Simulation summary

Calculations on ScAuSi (F-43m) with HSE06 yield a calculated Eg^dir of 1.972 eV. Calculations on calcium lanthanum titanium oxide (CaLa2TiO6) (C2/m) with r²SCAN yield a formation enthalpy of -3.6 eV per atom. Calculations on Cd4ZnSTe4 (R3m) (-1.5% (11-20) biaxial strain, out-of-plane dimension fixed) with Stillinger-Weber (force field) yield a min. optical phonon freq. at Γ (imag. as negative) of 32.35 1/cm. With r²SCAN, we obtain for zirconium nickel silicide (ZrNiSi2) (P4/nmm) a density of states N(E) averaged over approximately EF ± 0.2 eV of 0.588 states/eV per atom, a Voigt–Reuss–Hill shear modulus of 89.85 GPa, an isotropic Young's modulus in the Voigt–Reuss–Hill (VRH) scheme of 222.3 GPa, an elastic tensor component C11 of 249.7 GPa, an elastic tensor component C12 of 81.04 GPa and an elastic tensor component C13 of 104.5 GPa.